Simulation summary

When B₂AsP (P4̄m2, no. 115) is calculated with WC, the mean atomic volume is 12.6 Å^3/atom.

When Al₄Au₂Sc₃ (C2/m, no. 12) is calculated with r2SCAN+SOC, the mean atomic volume is 18.4 Å^3/atom.

When SnAg₂MgTe₃Se (Cm, no. 8) is calculated with DFT (r2SCAN), the mean atomic volume is 31.9 Å^3/atom.

When spinel Sc₂MgSe₄ (Fd3̄m, no. 227) is calculated with rev-vdW-DF2, the mean atomic volume is 25.2 Å^3/atom.

We ran DFT (r2SCAN) on ordered Cd₀.₆Hg₀.₄S₀.₆Se₀.₄ (C2, no. 5) and found that its mean atomic volume is 27.0 Å^3/atom.

When SiGe (P-6m2) is calculated with DFT-PBEsol, the mean atomic volume is 21.4 Å^3/atom.

We ran TPSSh on Sn₂AuAgSc₂S₈ (Imm2, no. 44) and found that its mean atomic volume is 22.2 Å^3/atom.

When Ti₂CSn (C2/m, no. 12) is calculated with DFT (LDA), the mean atomic volume is 14.4 Å^3/atom.

We ran HISS on NbW4 (I4/m) and found that its mean atomic volume is 16.1 Å^3/atom.

When Al₁₂Re (Im3̄, no. 204) is calculated with DFT (r2SCAN), the mean atomic volume is 16.1 Å^3/atom.

We ran DFT-PBEsol on Bi₆Y₅La (C2/m, no. 12) and found that its mean atomic volume is 31.2 Å^3/atom.

When Sr2AgAl (P21/m) is calculated with r2SCAN+D3(BJ)-ATM, the mean atomic volume is 32.4 Å^3/atom.